Zr2N2Te (Immm)
functional: SCAN+rVV10
remark: doubtful
electron effective mass: 0.39 electron masses

CaZn (Cmcm), +2.4% shear strain between [100] and [010]
functional: r2SCAN meta-GGA
density of states within about 0.2 eV of the Fermi level: 0.748 states/eV per atom
energy relative to the unstrained cell: 0.906 meV/atom
shear stress: 0.461 GPa

Sn2GePb (P-6m2)
functional: r2SCAN meta-GGA
density: 6.405 g/cm³
mean distance to the nearest neighbour: 2.723 Å
lattice constant a: 4.535 Å
lattice constant c: 15.06 Å
mean distance from the Pb site to its 4 nearest neighbours: 2.885 Å

FrKMnF5 (Pmmm)
functional: M05-2X
largest spin moment on one atom: 3.738 μB

Fe3Al3Si (R-3m)
functional: HSE06 hybrid DFT
elastic constant C33: 339.7 GPa
elastic constant C44: 129.6 GPa
Poisson's ratio (Hill average): 0.220
longitudinal speed of sound in a polycrystal: 8.193 km/s
transverse speed of sound in a polycrystal: 4.906 km/s
elastic Debye temperature: 702.2 K

CoPtCu5 (R3m)
functional: MACE-MPA-0 (machine-learned potential)
shear modulus (Hill average): 60.50 GPa
Young's modulus (Hill average): 160.5 GPa
elastic constant C11: 272.1 GPa
elastic constant C12: 121.3 GPa
elastic constant C13: 88.01 GPa
elastic constant C33: 252.8 GPa

Hg3Cu7 (C2/m)
functional: PET-MAD-S 1.6 (machine-learned potential)
shear modulus (Hill average): 29.74 GPa
Young's modulus (Hill average): 82.04 GPa
Poisson's ratio (Hill average): 0.379
longitudinal speed of sound in a polycrystal: 3.545 km/s
transverse speed of sound in a polycrystal: 1.564 km/s
elastic Debye temperature: 216.6 K

CuGaSi2O6 (R3), at 5 GPa
functional: DFT (PBEsol)
computed band gap: 0.5 eV

Ge7C (Pmm2)
functional: PET-OMat-S (machine-learned potential)
remark: without LO-TO splitting
highest zone-center phonon: 568 cm⁻¹

KPH (P1), +3% uniaxial strain along [100]
functional: DFT (PBEsol)
volume: 24 Å³ per atom

CaSc2Te4 (I422), on the lattice of CaAl2Te4
functional: HSE06 hybrid DFT
mean distance to the nearest neighbour: 2.850 Å
mean distance from the Sc site to its 4 nearest neighbours: 2.760 Å

MoNb9 (P4/mmm)
functional: SevenNet-l3i5 (machine-learned potential)
lowest optical phonon at the zone centre (negative if imaginary): 23.86 cm⁻¹

CoFe (C2/m), +3% biaxial strain in the (001) plane
functional: DFT (PBEsol)
remark: doubtful
mean in-plane stress, positive in tension: 10.34 GPa

Mg2ScVO6 (R3)
functional: WC
formation energy: -3.0 eV per atom

Ru3CuGa4 (R-3m)
functional: SevenNet-l3i5 (machine-learned potential)
elastic constant C44: 27.51 GPa
Poisson's ratio (Hill average): 0.422
longitudinal speed of sound in a polycrystal: 4.460 km/s
transverse speed of sound in a polycrystal: 1.636 km/s
elastic Debye temperature: 229.9 K

Hf3Zr3CoSb2 (P-62m)
functional: PET-OMat-S (machine-learned potential)
formation energy: -0.6 eV per atom